Computed values

Compound	Case	Theory	Remark	Binding energy Eb of the iridium 4f7/2 level with respect to the Fermi energy after calibration to one experimental line [eV]	Iridium 4f7/2 core-electron binding energy shift (ΔCEBE) from the same level in the substrate [eV]
Ir(111), with a quarter layer of O in fcc hollows (2×2)	surface Ir atom (bonded to 9 Ir, and to C of the adsorbate; 1.2 Å below the adsorbate-free surface's top heavy atom) beside intact adsorbed benzene, coverage 0.98 per nm²	PBEsol ΔSCF on r2SCAN+rVV10 geometries	its lab check passed, but had no case like this; a bond of the surface opens	60.39	-0.42